DFT results

Formula; Space group; System; Functional; Remark; Result
RhCo3Si4; R3, No. 146; -; PBEsol; -; calculated E_LUMO − E_HOMO 0.000 eV
InAlP2; P-4m2, No. 115; neutral point defect In_Al, 32-atom host supercell; LDA; -; calculated E_LUMO − E_HOMO 1.286 eV
CdInGaO4; Imma, No. 74; neutral point defect Cd_In, 28-atom host supercell; PBEsol; -; calculated E_LUMO − E_HOMO 0.000 eV
TaNbP2; Imm2, No. 44; point defect S_P (next to 4 Nb and 2 Ta), biaxial ε∥ = +0.5% on (010) ≡ {100}_tet, doping level 1/18; PBEsol; -; calculated E_LUMO − E_HOMO 0.000 eV
vanadium tetrafluoride; -; 2D form; HSE06; -; "calculated E_LUMO − E_HOMO 3.641 eV; maximum local spin moment 0.998 Bohr magnetons"
W3MoSe8; P-6m2, No. 187; neutral point defect Se_W (site 2 of 2), 36-atom host supercell; GFN1-xTB (tight binding); -; calculated E_LUMO − E_HOMO 0.000 eV
In2BPAs2; I-4m2, No. 119; -; PBEsol; -; calculated E_LUMO − E_HOMO 0.000 eV
vanadyl arsenate; Pmn2_1, No. 31; point defect Mo_As, 1-in-4 replacement; HSE03; -; "calculated E_LUMO − E_HOMO 1.539 eV; net spin magnetic moment per cell 1 Bohr magnetons; maximum local spin moment 0.821 Bohr magnetons"
Pb8S7Se; P2/m, No. 10; point defect Sb_Pb (site 4 of 4), doped with 12.5% antimony; PBEsol; -; calculated E_LUMO − E_HOMO 0.000 eV
NaCuSe; Cmme, No. 67; with +0.8% equibiaxial strain applied parallel to (110); AM05; -; calculated E_LUMO − E_HOMO 0.076 eV
Al2NP; P3m1; S substituting for N, 1 in 9; PBE+D3; -; calculated E_LUMO − E_HOMO 0.000 eV
SnSiGe2; Pm, No. 6; point defect In_Si (site 1 of 3), 1-in-6 replacement; revTPSS; -; calculated E_LUMO − E_HOMO 0.000 eV
antifluorite magnesium germanide; -; -; PBE; -; calculated E_LUMO − E_HOMO 0.115 eV
Sn2SSe; R-3m; Br substituting for Se, 1 in 7; PBE; -; calculated E_LUMO − E_HOMO 0.000 eV
CaAuAs; P6_3/mmc, No. 194; point defect La_Ca, doped with 25% lanthanum; PBEsol; -; calculated E_LUMO − E_HOMO 0.000 eV
BiSbSeTe2; -; point defect Sn_Bi in a sheet, 1-in-4 replacement; HSE06; -; calculated E_LUMO − E_HOMO 0.000 eV
GeS; R3m; neutral Cu interstitial, 32-atom cell; RPBE; -; calculated E_LUMO − E_HOMO 0.000 eV
SnSi3; R3m, No. 160; point defect Sb_Si (site 2 of 6), 1-in-24 replacement; PBEsol; -; calculated E_LUMO − E_HOMO 0.000 eV
InGaAlP3; P3m1, No. 156; neutral point defect V_P (next to 1 Al and 3 Ga), 24-atom host supercell; PBEsol; doubtful: the moment doesn't fit the electron count, so bands are partly filled on this k-mesh; calculated E_LUMO − E_HOMO 0.000 eV
GaAlSb2; P3m1, No. 156; -; revPBE; -; calculated E_LUMO − E_HOMO 0.120 eV
Cd2Sn2AsP3; C2, No. 5; neutral point defect V_As, 32-atom host supercell; PBE; -; calculated E_LUMO − E_HOMO 0.000 eV
2H-tungsten diselenide; -; neutral point defect V_W, 24-atom supercell at +0.8% (0001) epitaxial strain; PBE+D3(BJ); doubtful: the moment doesn't fit the electron count, so bands are partly filled on this k-mesh; calculated E_LUMO − E_HOMO 0.000 eV
GeSi3O8; P2/m; N substituting for O (site 4 of 4), 12.5% N; PBE0@PBE; -; "calculated E_LUMO − E_HOMO 3.312 eV; net spin magnetic moment per cell 1 Bohr magnetons; maximum local spin moment 0.296 Bohr magnetons"
SiGe; Ama2, No. 40; -; GFN1-xTB (tight binding); -; calculated E_LUMO − E_HOMO 0.186 eV